First-principles data

Rb2SrTlSb2 (Pmc21) / r²SCAN+rVV10 / total DOS at the Fermi energy calculated with SOC 0.17 per eV per atom
MnCsSbS<sub>3</sub> (Cmcm, no. 63) / r²SCAN+rVV10 / electron effective mass m* 0.20 m₀
MoMgLiCl<sub>6</sub> (P-31c, no. 163) / r²SCAN+U / conduction-band density-of-states effective mass 8.6 m₀ / electron effective density of states (Nc) at 300 K 6.4e+20 cm⁻³ / energy offset of the next same-spin conduction band 0.00 eV / effective mass of holes 2.9 m₀ / m<sub>dh</sub>* 3.6 m₀ / N<sub>v</sub> at 300 K 1.7e+20 cm⁻³
BaCe2ZnN4 (Cmcm) / r²SCAN / conduction-band density-of-states effective mass 11 m₀ / electron effective density of states (Nc) at 300 K 8.6e+20 cm⁻³ / energy difference between the first and second conduction bands 0.00 eV / effective mass of holes 1.7 m₀ / m<sub>dh</sub>* 4.3 m₀ / N<sub>v</sub> at 300 K 2.3e+20 cm⁻³
AuAgTi (P4/nmm, no. 129) / r²SCAN / total DOS at the Fermi energy calculated with SOC 0.45 per eV per atom
K2BiWO4(PO4) (Ibca) / r²SCAN shifted to the HSE06 gap + spin-orbit coupling / lowest photon energy with direct absorption coefficient α<sub>dir</sub> ≥ 1 μm⁻¹ 4.85 eV / calculated absorption onset relative to the band gap 0.07 eV / lowest photon energy with direct absorption coefficient α<sub>dir</sub> ≥ 10 μm⁻¹ 4.89 eV / direct optical absorption coefficient α at λ = 589 nm 0.00 per μm / η<sub>max</sub> of an ideal 0.5 μm thick solar cell (direct transitions only) 0.0 %
Mg<sub>5</sub>SrSi<sub>2</sub> (Immm, no. 71) / r²SCAN / electric field gradient V<sub>zz</sub> at Sr 3.77 ×10²¹ V/m² / η of the EFG at Sr 0.12 / magnitude of C<sub>Q</sub>(Sr) 27.8 MHz / maximum strontium nuclear quadrupole resonance (NQR) frequency 4.63 MHz / electric field gradient V<sub>zz</sub> at Si -0.90 ×10²¹ V/m² / η of the EFG at Si 0.16
AgNa<sub>2</sub>As (Cmcm, no. 63) / r²SCAN / K<sub>0</sub> 32 GPa